First-principles data

Crystal  Space group  Case  Method  Remark  Result
Cl6InKTiTl  R3, No. 146  -1% (11-20) biaxial strain  r²SCAN  -  largest spin moment on one atom 0.871 μB; energy relative to the unstrained cell -0.534 meV/atom; mean in-plane stress, positive in tension -0.233 GPa
Au2I4KTl  I222, No. 23  -  HSE06  doubtful: two programs disagree under PBEsol  hole mass (harmonic mean over directions) 1.188 m_e
Co3HgZn2Zr3  Amm2, No. 38  Amm2-type order, 33% pairs of dissimilar atoms  PBEsol+DMFT  -  largest lasting moment of a d shell in the paramagnet 0.304 μB; largest instantaneous moment of a d shell 1.433 μB; mass enhancement of the quasiparticles 1.306
ordered Ge0.875Si0.125  P-4m2, No. 115  -  r²SCAN  -  volume 22 Å³/atom
Ca2AgBiS4  P2/m  on the lattice of Ca2AgBiSe4  HSE06  -  calculated smallest direct gap 1.975 eV
BiNa3Sb2Sr3  P-62m, No. 189  -  SCAN+rVV10  -  calculated smallest direct gap 1.083 eV
As5Ce  P21/m, No. 11  at 3 GPa  HSE06  -  calculated band gap 0.0 eV
Ba4O5Pb  I4, No. 79  in the unit cell of Sr4PbO5  HSE06  -  calculated band gap 2.8 eV
Sc2Al  P63/mmc  -  WC  -  calculated band gap 0.0 eV
Ca2GeO6Ti  I4/m, No. 87  -  r²SCAN  -  onset of strong absorption (10 per μm) 3.933 eV; reflectance at 589 nm 15.03 %; refractive index at 589 nm 2.266; extinction coefficient at 589 nm 0.000; refractive index at 193 nm 2.131; extinction coefficient at 193 nm 0.653
CoNi7Si2Ge2  Pm  -  PET-OMat-S (machine-learned potential)  -  lowest optical phonon at the zone centre (negative if imaginary) 95.76 cm⁻¹
Co2GeLa2  R-3m, No. 166  -  HSE06  -  calculated band gap 0.0 eV
uranium(V,VI) oxide (U3O8)  P-62m, No. 189  -  SevenNet-0 (machine-learned potential)  without LO-TO splitting  highest zone-center phonon frequency 525 cm-1
FeMnO3  P21/m  at 8 GPa  LDA  -  calculated band gap 0.0 eV
CoNi3Ru4  Imm2, No. 44  -  PET-OMat-S (machine-learned potential)  without LO-TO splitting  highest zone-center phonon frequency 272 cm-1
BaGeIrO6  P312, No. 149  biaxially strained by +2% in the (0001) plane, cell otherwise fixed  PBEsol  -  net magnetic moment 0.2 μB/atom